Simulation summary

Task: estimate the transition-state theory on r2SCAN+rVV10 result for the reaction In-O + H2O → In-OH + H-O of one molecule with one In-O bond in InGaZnO4 (amorphous) (at one 2.27 Å bond picked as typical, with the attacked In bonded to 6 O, and the leaving O to 2 Ga, 1 Zn and 1 In at angles of 95°, 96° and 96° to the bond) (remark: not checked against measurements; a learned potential made the glass; other bonds change too; may be several orders of magnitude too high; the search is unsure in glasses with a metal; the attacked bond doesn't fully break; a higher saddle may lie on the way; no tunnelling or back reaction).
Answer: log10 per-bond rate (s⁻¹, equilibrated with 1 bar of gas, 25 °C) -14.6

Task: estimate the transition-state theory on r2SCAN+rVV10 result for the reaction Mg-O + H2O → Mg-OH + H-O of one molecule with one Mg-O bond in CaMgSi2O6 (amorphous) (at one 1.91 Å bond picked as typical, with the attacked Mg bonded to 4 O, and the leaving O to 1 Si, 1 Mg and 1 Ca at angles of 98° and 142° to the bond) (remark: not checked against measurements; a learned potential made the glass; other bonds change too; the search is unsure in glasses with a metal; the attacked bond doesn't fully break; no tunnelling or back reaction).
Answer: log10 per-bond rate (s⁻¹, equilibrated with 1 bar of gas, 400 °C) -4.0 and log10 per-bond rate (s⁻¹, equilibrated with 1 bar of gas, 900 °C) -0.2

Q: What does transition-state theory on r2SCAN+rVV10 give for the reaction P-O + H2O → P-OH + H-O of one molecule with one P-O bond in amorphous Si28B6P4O75 (BPSG, 3 B : 2 P : 14 Si) (one typical site, d(P–O) = 1.57 Å, ∠P–O–Si = 127°, attacked P coordination 4 O, leaving O coordination 1 P + 1 Si) (remark: not checked against measurements; the glass is a bond-switching model; other bonds change too; may be several orders of magnitude too high; the highest of 3 saddles; the H passes by way of another atom; rough, as the saddle's unstable mode wasn't resolved; a higher saddle may lie on the way; no tunnelling or back reaction)?
A: The log10 per-bond rate (s⁻¹, equilibrated with 1 bar of gas, 25 °C) is -17.0.

Q: What does transition-state theory on r2SCAN+rVV10 give for the reaction Si-Si + H2O → Si-OH + H-Si of one molecule with one Si-Si bond in amorphous Si:H at 10 at.% H concentration (cell composition H12Si108) (one typical site, d(Si–Si) = 2.37 Å, attacked Si bound to 4 Si, leaving Si to 4 Si, ∠(attacked–leaving–neighbor) = 90°, 96°, 116°) (remark: not checked against measurements; a learned potential made the glass; some cells of the glass have a lower form; the highest of 2 saddles; a higher saddle may lie on the way; no tunnelling or back reaction)?
A: The log10 per-bond rate (s⁻¹, equilibrated with 1 bar of gas, 400 °C) is -15.2 and the log10 per-bond rate (s⁻¹, equilibrated with 1 bar of gas, 900 °C) is -6.4.

Q: What does transition-state theory on r2SCAN+rVV10 give for the reaction Si-C + H2O → Si-OH + H-C of one molecule with one Si-C bond in hydrogenated amorphous silicon carbonitride (SiCN:H) with 21% H (modelled as Si46N32C26H28) (at one 1.9 Å bond picked as typical, with the attacked Si bonded to 2 N and 2 C, and the leaving C to 2 H and 2 Si at angles of 107°, 110° and 112° to the bond) (remark: not checked against measurements; the glass is a bond-switching model; other bonds change too; this glass's gap and easiest reactions may be those of defects; no tunnelling or back reaction)?
A: The log10 per-bond rate (s⁻¹, equilibrated with 1 bar of gas, 400 °C) is -12.8 and the log10 per-bond rate (s⁻¹, equilibrated with 1 bar of gas, 900 °C) is -5.3.

Task: estimate the transition-state theory on r2SCAN+rVV10 result for the reaction Si-O + H2O → Si-OH + H-O of one molecule with one Si-O bond in Zn2SiO4 (amorphous) (local environment of one typical 1.62 Å bond: 4 O around the attacked Si, 1 Si and 2 Zn around the leaving O, whose remaining bonds make 120° and 141° with that bond) (remark: not checked against measurements; a learned potential made the glass; other bonds change too; may be several orders of magnitude too high; the search is unsure in glasses with a metal; the highest of 2 saddles; rough, as the saddle's unstable mode wasn't resolved; the attacked bond doesn't fully break; no tunnelling or back reaction).
Answer: log10 per-bond rate (s⁻¹, equilibrated with 1 bar of gas, 25 °C) -7.0

Task: estimate the transition-state theory on r2SCAN+rVV10 result for the reaction Mg-O + H2O → Mg-OH + H-O of one molecule with one Mg-O bond in MgAl2O4 (amorphous) (single typical site, bond length 2.08 Å, first shell of target Mg: 5 O, of leaving O: 1 Al and 3 Mg, angles to the bond at O: 89°, 109°, 128°) (remark: not checked against measurements; a learned potential made the glass; other bonds change too; may be several orders of magnitude too high; the search is unsure in glasses with a metal; no tunnelling or back reaction).
Answer: log10 per-bond rate (s⁻¹, equilibrated with 1 bar of gas, 25 °C) -15.4

Q: What does transition-state theory on r2SCAN+rVV10 give for the reaction Si-O + H2O → Si-OH + H-O of one molecule with one Si-O bond in Na2Si2O5 (amorphous) (one bond selected for low product energy, r = 1.67 Å, CN(attacked Si) = 4 O, CN(leaving O) = 2 Si + 1 Na, angles to the bond at the leaving atom 92° and 150°) (remark: not checked against measurements; a learned potential made the glass; other bonds change too; the search is unsure in glasses with a metal; rough, as the saddle's unstable mode wasn't resolved; no tunnelling or back reaction)?
A: The log10 per-bond rate (s⁻¹, equilibrated with 1 bar of gas, 400 °C) is -0.5 and the log10 per-bond rate (s⁻¹, equilibrated with 1 bar of gas, 900 °C) is 1.6.